When Bi17CmSb6Se36 (space group Pm) is calculated with r2SCAN+rVV10, the density is 6.98 g/cm³, the energy above competing phases is 26 meV/atom and the cohesive energy is 3.13 eV/atom.
When LiCuO2 (space group Cmcm) is calculated with r2SCAN+U, the density is 4.54 g/cm³ and the energy above competing phases is 22 meV/atom.